Simulation summary

optB86b-vdW predicts that triclinic Au4S4IBr3 (P1) (remark: doubtful: it includes the strain energy of another functional's geometry) has an energy of mixing from AuSBr and AuSI in the P-1 structure of -0.024 meV/atom.